Within r2SCAN+rVV10, the reaction Ge-Se + H2 → Ge-H + H-Se of one molecule with one Ge-Se bond in a-GeSe (at one 2.53 Å bond picked for a low transition state, with the attacked Ge bonded to 2 Se and 1 Ge, and the leaving Se to 2 Ge at an angle of 99° to the bond, at the transition state) (remark: a learned potential made the glass; the highest of 2 saddles; a higher saddle may lie on the way) is found to have a QTAIM charge of the attacked Ge center of 0.53 e, an AIM charge on the departing selenium atom of -0.54 e, a net Bader charge on the reacting molecule's attacking H of -0.27 e and a net Bader charge on the transferring H of 0.15 e.

Within r2SCAN ΔSCF, a Ta atom (bonded to 5 C at 2.15 to 2.29 Å; 2.4 Å from the defect's centre; 4.4 Å into the electrode from the electrode's outer plane) at a C vacancy (4.4 Å into the electrode from the electrode's outer plane) in a stack of monoclinic HfO2(001) slab confined between the (001) faces of two TaC electrodes (remark: atoms' shifts narrowly missed their lab check; one small model of the interface; the stack has a lower, rebuilt form) is found to have a Ta 4f core-level shift (CLS) referenced to the same atom in the defect-free cell of -0.23 eV.

A Ga atom (with a share of the trapped electrons; neighbours O at 1.86, 1.89 and 1.95 Å; nearest metal Ga at 2.58 Å; 1.44 Å from the defect) at an O vacancy with one H 2.1 Å away (charge -1; as H on metal; the missing O was bonded to 2 Ga and 1 Zn; the metals nearest to the vacant site are Ga at 1.4 Å, Ga at 1.4 Å, Zn at 1.9 Å, Ga at 3.8 Å and In at 3.8 Å) in a-InGaZnO4 (low density, 5.24 g/cc) was studied in r2SCAN meta-GGA (remark: not checked against measurements; a learned potential made the glass; metals trap two of the electrons, and in HSE06 such forms are almost never as stable as charge +1; without the cell's charged background, about 0.2 eV higher per unit of positive charge; with the core hole its sign may differ), where its initial-state Ga 1s core-level binding energy shift relative to the Ga average in the defect-free film equals 0.08 eV and its initial-state Ga 1s core-level shift (CLS) from the same atom's binding energy in the pristine structure equals -0.05 eV.

Within ωB97X-D3(BJ), the vapor-phase conversion of Al(CH3)3 and NH2 into Al(CH2)(CH3)2 and NH3 by an abstraction mechanism is found to have a molar activation entropy from infinitely separated reactants along the doublet reaction path at 1 bar and 298 K of -156.3 J/(mol K) and a ZPE(TS) − ΣZPE(isolated reactants) for the doublet path of 4.1 kJ/mol.

Within r2SCAN+rVV10, acetic acid adsorbed on fluorinated α-Al2O3(1-102), with 8.2 terminal F and 8.2 bridging F per nm² (coverage 0.82 per nm², intact) (remark: the surface is metastable, as it has a lower form; a bond of the surface opens) is found to have a slab deformation energy of 1.32 eV, a deformation energy of the adsorbate of 0.26 eV, an adsorbate-slab interaction energy, excluding deformation energies of -4.09 eV and a non-local van der Waals contribution to the adsorption energy of -0.26 eV.

Within optB88-vdW//rev-vdW-DF2, HCO_ads → CO_ads + H_ads on silicon-terminated Mo5Si3(110) (remark: not checked against measurements) is found to have a ΔE_rxn (species adsorbed separately) of -0.64 eV.

Within HISS, an N-vacancy–2H complex near the interface of an Al2O3 overlayer on Al0.25Ga0.75N(0001) (1.5 Å from the Al2O3/Ga-face Al0.25Ga0.75N(0001) interface (interface 1), on the Al0.25Ga0.75N side) (remark: one site in one model; its depth differs with its charge; the same calculation in HSE06 missed its lab check) is found to have a defect transition level (+3/+1) above EV of Al0.25Ga0.75N of 2.62 eV.

Within PBEsol on r2SCAN geometries, P on Nb's site in amorphous NbN (mean over sites) (remark: not checked against measurements; a learned potential made the glass; only 2 sites gave a value; sites were chosen for an easy hop of the host's atom) is found to have an attractive interaction energy with a neighbouring Nb vacancy (negative if repulsive) of -0.15 eV and a ΔEa vs Nb self-diffusion, vacancy hop (barrier difference − binding) of -0.63 eV.

Within r2SCAN meta-GGA, a Ga atom (bonded to 4 O at 1.85 to 1.91 Å) in a-InGaZnO (In:Ga:Zn = 1:2:1) (melt-quench model no. 8, without defects) (remark: such values missed their lab check; a learned potential made the glass) is found to have a C_Q (e²qQ/h) of ⁷¹Ga of -14.3 MHz and an EFG asymmetry parameter η of 0.59.

Within PBEsol at r2SCAN's lattice, N on O's site next to Si on Ga's site in β-Ga2O3 (C2/m) (charge 0, at a 4-fold site of O and a 4-fold site of Ga, Cs symmetry) is found to have an average Si–O bond length over 3 bonds to the defect Si of 1.680 Å and a bond length r(N–Si) in the defect centre of 1.718 Å.

Within r2SCAN meta-GGA, an O atom (bonded to 4 In; 2.71 Å from the defect) at an O vacancy (charge +2; the missing O was bonded to 4 In; nearest metals In at 2.2 Å, In at 2.6 Å, In at 2.7 Å, In at 2.8 Å and In at 3.6 Å) in amorphous In2O3 (remark: such values missed their lab check; a learned potential made the glass; includes a lasting rearrangement of the glass) is found to have an electric quadrupole coupling constant C_Q of the O-17 nucleus of 2.79 MHz and an EFG asymmetry parameter η of 0.58.

An O atom (bonded to 2 Si at 1.64 to 1.65 Å with an angle of 134°; 2.5 Å from the defect's centre; 2.1 Å into the amorphous SiO2 from the interface) at an O vacancy (charge 0; 0.7 Å into the amorphous SiO2 from the interface) in a stack of SiO2/Si0.5Ge0.5(001) stack with the Si0.5Ge0.5 coherently strained to silicon was studied in r2SCAN ΔSCF on HSE06 geometries (remark: atoms' shifts narrowly missed their lab check; one small model of the interface; the alloy is an ordered stand-in), where its ΔEB(O 1s) referenced to the average line position inside the a-SiO2 layer without the defect equals -0.55 eV.

Within optB86b-vdW on r2SCAN geometries, Bi substituting for Ni in trinickel silicide (Pm-3m) (remark: not checked against measurements) is found to have a solution energy of Bi relative to bulk Bi and bulk Ni of 3.92 eV.

Within r2SCAN meta-GGA, an O atom (bonded to 2 Ga and 2 Zn; to 1 In, 1 Ga and 2 Zn without the defect; 2.94 Å from the defect) at interstitial H (charge -1; as a hydroxyl; nearest metals Zn at 2.4 Å, In at 2.6 Å, In at 2.7 Å, Ga at 2.9 Å and Zn at 2.9 Å) in a-InGaZnO (In:Ga:Zn = 1:1:2) (remark: not checked against measurements; a learned potential made the glass; it may ionize in a larger cell; metals trap two of the electrons, and in HSE06 such forms are almost never as stable as charge +1; includes a lasting rearrangement of the glass; without the cell's charged background, about 0.2 eV higher per unit of positive charge; with the core hole its sign may differ) is found to have an initial-state O 1s core-level binding energy shift relative to the O average in the defect-free film of 0.23 eV and an initial-state O 1s core-level shift (CLS) from the same atom's binding energy in the pristine structure of 0.62 eV.

Within r2SCAN+rVV10, As on Ge's site in Ge4SeS3 (P-1) (an ordered alloy, on the 2i site with 2 S + 1 Se neighbours at a mean 2.47 Å) is found to have a shortest As–S separation, defect charge -1 of 2.34 Å and an off-center displacement of As (charge state -1) of 0.82 Å.

An I atom (bonded to 2 Zn of the surface) of reacted SiH2I2 (split into H2ISi (on O and Zn) and I (on Zn)) on bare wurtzite ZnO(10-10) (coverage 0.75 per nm²) was studied in r2SCAN on r2SCAN+rVV10 geometries (remark: other products may be lower), where its Bader atomic charge q(I) in the electronic ground state equals -0.43 e, its Bader charge on I in the core-hole state, including the charge of the hole equals 0.15 e and its gain in QTAIM electron population of the adsorbate due to the core hole (exaggerates the charge transfer) equals 0.36.